Simulation summary

Crystal	Symmetry	System	Functional	Surface energy [J/m^2]
Hg2SSe(11-20) surface	P3m1	8.5 Å thick film	PET-OMAD-S (machine-learned potential)	0.16